FeMg2Rh3 (space group #123) was studied in r2SCAN+SOC, where its anisotropy constant K equals -0.65 MJ/m³ and its magnetocrystalline anisotropy (MCA) equals -0.35 meV per magnetic atom.
IrO6Ra3 (space group #12) was studied in r2SCAN+SOC, where its anisotropy constant K equals 0.0058 MJ/m³ and its magnetocrystalline anisotropy (MCA) equals 0.0065 meV per magnetic atom.
Within r2SCAN+SOC, V3FePd12 (space group P4/mmm) is found to have an anisotropy constant K of 0.43 MJ/m³, a magnetocrystalline anisotropy (MCA) of 0.16 meV per magnetic atom, an anisotropy field of 3.6 T, a magnetic hardness parameter κ of 2.45 and a theoretical (BH)_max of 18 kJ/m³.
Within r2SCAN+SOC, Cl6MnV (space group #1) is found to have an anisotropy constant K of 0.15 MJ/m³, a magnetocrystalline anisotropy (MCA) of 0.086 meV per magnetic atom, an anisotropy field of 0.99 T, a magnetic hardness parameter κ of 1.15 and a theoretical (BH)_max of 28 kJ/m³.
Within r2SCAN+SOC, CoFe3P4 (space group #6) is found to have an anisotropy constant K of 0.099 MJ/m³ and a magnetocrystalline anisotropy (MCA) of 0.019 meV per magnetic atom.
Within r2SCAN+SOC, Cr7Se8 (space group #12) is found to have an anisotropy constant K of 0.14 MJ/m³, a magnetocrystalline anisotropy (MCA) of 0.036 meV per magnetic atom and an anisotropy field of 0.34 T.
Within r2SCAN+SOC, AuCo2Ti2 (space group #127) is found to have an anisotropy constant K of 3.09 MJ/m³ and a magnetocrystalline anisotropy (MCA) of 0.66 meV per magnetic atom.
Within r2SCAN+SOC, Pt6RhZr (space group #123) is found to have an anisotropy constant K of 1.84 MJ/m³ and a magnetocrystalline anisotropy (MCA) of 1.4 meV per magnetic atom.
Within r2SCAN+SOC, Al9GeMn3 (space group #194) is found to have an anisotropy constant K of -0.19 MJ/m³ and a magnetocrystalline anisotropy (MCA) of -0.074 meV per magnetic atom.
Within r2SCAN+SOC, Mn4Pd15Ti (space group #123) is found to have an anisotropy constant K of 0.010 MJ/m³ and a magnetocrystalline anisotropy (MCA) of 0.0048 meV per magnetic atom.
Within r2SCAN+SOC, FeMo4V5 (space group #123) is found to have an anisotropy constant K of -0.18 MJ/m³ and a magnetocrystalline anisotropy (MCA) of -0.054 meV per magnetic atom.
Within r2SCAN+SOC, Al3Mn2Ti3 (space group #71) is found to have an anisotropy constant K of 0.058 MJ/m³ and a magnetocrystalline anisotropy (MCA) of 0.022 meV per magnetic atom.
Within r2SCAN+SOC, IrPd8Pt2 (space group #12) is found to have an anisotropy constant K of 6.33 MJ/m³, a magnetocrystalline anisotropy (MCA) of 6.5 meV per magnetic atom, an anisotropy field of 52 T, a magnetic hardness parameter κ of 9.29 and a theoretical (BH)_max of 18 kJ/m³.
Within r2SCAN+SOC, Ni9ZnSi2 (space group P4/mmm) is found to have an anisotropy constant K of -0.019 MJ/m³ and a magnetocrystalline anisotropy (MCA) of -0.0030 meV per magnetic atom.
As3Co2Mn3Ru (space group #38) was studied in r2SCAN+SOC, where its anisotropy constant K equals 0.25 MJ/m³, its magnetocrystalline anisotropy (MCA) equals 0.038 meV per magnetic atom, its anisotropy field equals 0.53 T, its magnetic hardness parameter κ equals 0.47 and its theoretical (BH)_max equals 278 kJ/m³.
Within r2SCAN+SOC, Ge2LaMgMn (space group #119) is found to have an anisotropy constant K of 0.11 MJ/m³, a magnetocrystalline anisotropy (MCA) of 0.075 meV per magnetic atom, an anisotropy field of 0.72 T and a magnetic hardness parameter κ of 0.95.